| Compound | Case | Method | Remark | Result |
|---|---|---|---|---|
| monoclinic (P21/c) HfO2 with Dy on 18.8% of the cation sites and compensating vacancies on 4.69% of the O sites | stress-free, one quasi-random Hf26Dy6O61 cell | r2SCAN+rVV10 | - | mean Z* of Dy 3.89 e; mean Z* of Hf 5.04 e; mean Z* of O -2.53 e |
| CH₂CHCHCH₂O(a) → CH₂CHCCH₂O(a) + H(a) on the Ru(10-11) facet | - | harmonic transition-state theory on r2SCAN+rVV10//rev-vdW-DF2 | the same calculation in rev-vdW-DF2 missed its lab check on barriers | log10 of the forward rate coefficient in s⁻¹ at 200 °C 12.5; log10 of the forward rate coefficient in s⁻¹ at 300 °C 12.6; log10 of the forward rate coefficient in s⁻¹ at 400 °C 12.7; log10 of the reverse rate constant in s⁻¹ at 300 °C, per site at unit coverages 7.2 |
| β-Si₃N₄ | N-site vacancy neighboring Mg on the Si site (VN–MgSi), charge -1, Cs symmetry, atom: the defect's Mg, with 3 N as neighbours | DFT (r2SCAN) | - | Einstein frequency along the stiffest axis (all other atoms fixed) 480 cm^-1; second-highest vibrational wavenumber from the single-atom partial Hessian (all other atoms frozen) 423 cm^-1; lowest vibrational wavenumber from the single-atom partial Hessian (all other atoms frozen) 291 cm^-1 |
| free pair of neutral sodium and bismuth atoms | lowest state found, E(AB) − E(A) − E(B) | scalar-relativistic LDA | not checked against measurements | E_int at R = 0.25 Å 8696.8 eV; E_int at R = 0.3 Å 5598.7 eV; E_int at R = 0.35 Å 3786.0 eV; E_int at R = 0.4 Å 2655.2 eV; E_int at R = 0.45 Å 1905.1 eV; E_int at R = 0.5 Å 1389.9 eV |
| the intermediate in the aqueous cleavage of the Si-Si bond of Si(OH)3-SiH3 (a cluster model of silicon) by two HF | 3 further explicit waters, etchant at 1 mol/L, its parts already together, associative path; at this point: adduct | B3LYP-D4/C-PCM | - | length of the Si–Si bond to the leaving group 2.348 Å; silicon–fluorine distance in the new bond 1.733 Å; entering group–reaction centre–leaving group bond angle 93 ° |
| interstitial Bi in OSG (SiCOH) (a quarter of bridging linkages CH₂) | total cell charge 0, mean over cells of the lowest-energy site | DFT (r2SCAN) | not checked against measurements; the glass is a bond-switching model | formation energy in the Bi-rich limit (bulk Bi reference) 2.16 eV; dissolution energy with respect to a free Bi atom -0.12 eV |
| amorphous HfO2 on amorphous InGaZn4O7 | O atom (bonded to 2 Zn at 1.95 to 2.10 Å, 1 In at 2.12 Å and 1 Hf at 2.29 Å; 0.9 Å into the amorphous InGaZn4O7 from the interface) in a stack | hybrid DFT (HSE06) | one small model of the interface | oxygen partial atomic charge (IAO scheme, ground state) -1.07 e |
| bare (001) surface of the monoclinic polymorph of WO₃ | ordered monolayer of the phosphonic acid C11H25O3P (R-PO(OH)2 → RPO3H* + H*, R = undecyl, H* on a surface anion) | rev-vdW-DF2 | this kind of calculation missed its lab check; at one density or more, protons moved, so the layer isn't quite the equation's product | energetically most favourable coverage on a per-molecule basis, of 1.84 and 3.69 1.84 molecules/nm² |